Calculated properties

Within r²SCAN+U, Fr<sub>2</sub>CoSiO<sub>4</sub> [Cmc2<sub>1</sub>, no. 36] is found to have a hole mass parallel to the c-axis of 4.9 m0 and an effective hole mass parallel to a of 9.9 m0.
Within r2SCAN, InAlN2 [I-42d] is found to have an in-plane (ab) hole effective mass of 1.4 m0 and a hole mass parallel to the c-axis of 0.85 m0.
Rb2PtAs2S6 [P-3] was studied in r²SCAN+rVV10, where its in-plane (ab) hole effective mass equals 1.5 m0 and its hole mass parallel to the c-axis equals 3.0 m0.
francium copper scandium fluoride (FrCuScF<sub>6</sub>) [Imma, no. 74] was studied in r2SCAN, where its hole mass parallel to the c-axis equals 5.1 m0, its m<sub>h</sub>* along b equals 11 m0 and its effective hole mass parallel to a equals 12 m0.
bismuth manganese tungsten oxide (BiMnWO<sub>6</sub>) [Cc, no. 9] was studied in r²SCAN+U, where its effective mass of holes in a direction inclined at 23° to [10−1] equals 3.2 m0, its effective mass of holes in a direction inclined at 13° to [101] equals 9.6 m0 and its m<sub>h</sub>* along b equals 14 m0.
CsTlI2 [P4/mmm] was studied in r²SCAN+rVV10, where its in-plane (ab) hole effective mass equals 0.76 m0 and its hole mass parallel to the c-axis equals 2.6 m0.
AgCu4(PO4)3 [C2/c] was studied in r2SCAN, where its hole effective mass at 4° from the c* axis equals 37 m0.
Sr<sub>2</sub>AuO<sub>2</sub>F [R-3m, no. 166] was studied in r2SCAN, where its in-plane (ab) hole effective mass equals 7.2 m0.
Al<sub>4</sub>CO<sub>4</sub> [Cmc2<sub>1</sub>, no. 36] was studied in r2SCAN, where its effective hole mass parallel to a equals 5.5 m0, its hole mass parallel to the c-axis equals 11 m0 and its m<sub>h</sub>* along b equals 16 m0.
CsRb2KI4 [P2/m] was studied in r²SCAN+rVV10, where its m<sub>h</sub>* along b equals 2.2 m0, its effective mass of holes in a direction inclined at 2° to [101] equals 2.3 m0 and its effective mass of holes in a direction inclined at 2° to [10−1] equals 3.0 m0.
Within r²SCAN+U, SrFe(PO<sub>4</sub>)F<sub>2</sub> [P2<sub>1</sub>/c, no. 14] is found to have a [10−1] hole mass of 3.1 m0, a m<sub>h</sub>* along b of 5.4 m0 and an effective mass of holes in a direction inclined at 24° to [101] of 16 m0.
Ba<sub>2</sub>SrBN<sub>3</sub> [P4/mmm, no. 123] was studied in r2SCAN, where its in-plane (ab) hole effective mass equals 4.5 m0 and its hole mass parallel to the c-axis equals 0.30 m0.
Within r2SCAN, lithium manganese tantalum sulfide (Li<sub>3</sub>Mn<sub>2</sub>TaS<sub>6</sub>) [C2/m, no. 12] is found to have a hole effective mass m<sub>h</sub>* at 9° from the (100) normal of 0.45 m0, a m<sub>h</sub>* along b of 0.58 m0 and a valence-band hole effective mass at an angle of 9° to c of 0.97 m0.
Within r²SCAN+rVV10, C<sub>10</sub>H<sub>10</sub>F<sub>6</sub>O [P-1, no. 2] is found to have an effective mass of holes in a direction inclined at 2° to [1−10] of 6.8 m0 and an effective mass of holes in a direction inclined at 17° to [110] of 43 m0.
strontium beryllium neptunium nitride (SrBeNpN<sub>3</sub>) [P2<sub>1</sub>/m, no. 11] was studied in r2SCAN, where its m<sub>h</sub>* along b equals 15 m0.
rubidium nickel protactinium sulfide (RbNiPaS<sub>3</sub>) [Cmcm, no. 63] was studied in r2SCAN, where its effective hole mass parallel to a equals 1.1 m0 and its hole mass parallel to the c-axis equals 15 m0.
Within r²SCAN+U+rVV10, RbMnGeBr<sub>5</sub> [C2/c, no. 15] is found to have a hole mass parallel to the c-axis of 0.29 m0, a m<sub>h</sub>* along b of 4.5 m0 and a hole effective mass perpendicular to the bc plane of 8.8 m0.
sodium tin nitride (NaSnN) [P6<sub>3</sub>mc, no. 186] was studied in r²SCAN+rVV10, where its in-plane (ab) hole effective mass equals 2.6 m0 and its hole mass parallel to the c-axis equals 0.52 m0.
Y<sub>3</sub>ScC<sub>2</sub>S<sub>2</sub> [P3m1, no. 156] was studied in r2SCAN, where its in-plane (ab) hole effective mass equals 0.55 m0 and its hole mass parallel to the c-axis equals 0.46 m0.
Within r2SCAN, TlGaTeO<sub>6</sub> [P-31c, no. 163] is found to have an in-plane (ab) hole effective mass of 12 m0 and a hole mass parallel to the c-axis of 3.2 m0.
Within r2SCAN, sodium thallium zinc fluoride (NaTlZnF<sub>6</sub>) [P-31c, no. 163] is found to have an in-plane (ab) hole effective mass of 26 m0.
Within r²SCAN+U+rVV10, potassium aluminum vanadium bromide (KAlVBr<sub>6</sub>) [P-31c, no. 163] is found to have an in-plane (ab) hole effective mass of 11 m0.
Within r²SCAN+rVV10, WMo3S8 [P-6m2] is found to have an in-plane (ab) hole effective mass of 0.69 m0 and a hole mass parallel to the c-axis of 2.6 m0.
(NH<sub>4</sub>)<sub>2</sub>MnCl<sub>6</sub> [I4/m, no. 87] was studied in r²SCAN+U+rVV10, where its in-plane (ab) hole effective mass equals 2.1 m0 and its hole mass parallel to the c-axis equals 1.1 m0.
LiP4N7 [Pmn21] was studied in r2SCAN, where its hole mass parallel to the c-axis equals 1.7 m0, its m<sub>h</sub>* along b equals 8.3 m0 and its effective hole mass parallel to a equals 11 m0.
Within r2SCAN, Cs3Au2Br [P4/mmm] is found to have an in-plane (ab) hole effective mass of 0.43 m0 and a hole mass parallel to the c-axis of 0.71 m0.
Within r2SCAN, Li3Ag3ZnF8 [R-3m] is found to have an in-plane (ab) hole effective mass of 10 m0 and a hole mass parallel to the c-axis of 3.3 m0.
Within r²SCAN+rVV10, LaSbS<sub>3</sub> [P2<sub>1</sub>/c, no. 14] is found to have a hole mass 17° off the a-axis of 0.45 m0, a m<sub>h</sub>* along b of 0.71 m0 and a hole effective mass at 17° from the c* axis of 1.8 m0.
Within r2SCAN, TbAlTeO<sub>6</sub> [P312, no. 149] is found to have an in-plane (ab) hole effective mass of 7.1 m0 and a hole mass parallel to the c-axis of 2.6 m0.
Within r²SCAN+rVV10, potassium sodium titanium bromide (KNaTiBr<sub>6</sub>) [P312, no. 149] is found to have an in-plane (ab) hole effective mass of 30 m0 and a hole mass parallel to the c-axis of 4.5 m0.
potassium plutonium titanium sulfide (K<sub>3</sub>Pu<sub>2</sub>TiS<sub>6</sub>) [C2/m, no. 12] was studied in r2SCAN, where its m<sub>h</sub>* along b equals 4.7 m0 and its effective hole mass parallel to a equals 5.8 m0.
Within r²SCAN+rVV10, C<sub>24</sub>H<sub>24</sub>N<sub>2</sub>O<sub>12</sub> [P-1, no. 2] is found to have an effective mass of holes in a direction inclined at 21° to [1−1−1] of 7.8 m0, an effective mass of holes in a direction inclined at 5° to [101] of 10 m0 and an effective mass of holes in a direction inclined at 11° to [11−1] of 30 m0.